formula; symmetry; system; functional; result
SrRh2GeAs; I4mm; -; DFT (PBEsol); "density 7.89 g/cm³; states at Fermi level 0.50 per eV per atom"
Li₂Ti₆O₁₃; C2/m; -; DFT (r2SCAN); "density 3.25 g/cm³; energy above competing phases 27 meV/atom; cohesive energy 6.42 eV/atom"
Cs₂RbCaF₅; Pmm2; -; DFT (r2SCAN); "density 4.03 g/cm³; energy above competing phases 22 meV/atom; cohesive energy 4.29 eV/atom"
Na₃SrMnO₅; P1; -; DFT (r2SCAN); "density 3.74 g/cm³; energy above competing phases 102 meV/atom; cohesive energy 4.22 eV/atom"
Co₂BeSi; Fm3̄m; -; DFT (r2SCAN); "density 6.85 g/cm³; cohesive energy 4.98 eV/atom; states at Fermi level 0.277 per eV per atom"
TiFeGe; Pnma; no spin; DFT (r2SCAN); "density 7.13 g/cm³; cohesive energy 4.79 eV/atom; states at Fermi level 0.141 per eV per atom"
Ca2VWO6; P21/c; -; r²SCAN+rVV10; "density 5.97 g/cm³; energy above competing phases -21 meV/atom; cohesive energy 6.44 eV/atom"
Na₂AuTl; Pnma; -; DFT (r2SCAN); "density 7.58 g/cm³; energy above competing phases -12 meV/atom; cohesive energy 2.18 eV/atom; states at Fermi level 0.35 per eV per atom"